First-principles data

According to r2SCAN meta-GGA, monoclinic Ru$_4$Ba$_{11}$KH$_{24}$O$_3$F (Pm) has a magnetic moment of 0.0 μ_B/atom.
According to r²SCANh, Ta2V4O9 (P3c1) has a magnetic moment of 0.0 μ_B/atom.
According to r²SCAN+rVV10, Ca2AlVO6 (P21/c) has a magnetic moment of 0.0 μ_B/atom.
According to r2SCAN meta-GGA, Ba3V2Se8 (I-43d) has a magnetic moment of 0.0 μ_B/atom.
According to r2SCAN meta-GGA, CsK₃ZnO₃ (Cc, #9) has a magnetic moment of 0.0 μ_B/atom.
According to r2SCAN meta-GGA, monoclinic HgMg$_2$BiNa$_7$TeO$_{12}$ (P2) has a magnetic moment of 0.0 μ_B/atom.
According to DFT (PBEsol), hexagonal Y$_4$AsSe$_3$ (P6$_3$/mmc) has a magnetic moment of 0.0 μ_B/atom.
At the r2SCAN meta-GGA level, rhombohedral AlMgPS (R3m) shows a magnetic moment of 0.0 μ_B/atom.
According to r2SCAN meta-GGA, tetragonal CuPdDySi$_2$ (I$\bar{4}$m2) (remark: 4f moments left out) has a magnetic moment of 0.0 μ_B/atom.
According to r²SCAN+U, triclinic GaFeBi$_2$O$_6$ (P1) has a magnetic moment of 0.0 μ_B/atom.
At the r2SCAN meta-GGA level, Ta2N (P-3m1) shows a magnetic moment of 0.0 μ_B/atom.
At the r²SCAN+rVV10 level, orthorhombic C$_8$H$_8$Br (C222) shows a magnetic moment of 0.0 μ_B/atom.
At the r²SCAN+rVV10 level, Hg2GaTe3Br (Pc) shows a magnetic moment of 0.0 μ_B/atom.
According to r2SCAN meta-GGA, monoclinic VO$_2$F (P2$_1$/c) has a magnetic moment of 0.0 μ_B/atom.
At the r2SCAN meta-GGA level, tetragonal LaNa$_3$N (P4/mmm) shows a magnetic moment of 0.0 μ_B/atom.
At the r2SCAN meta-GGA level, orthorhombic RhScGe (Pnma) shows a magnetic moment of 0.0 μ_B/atom.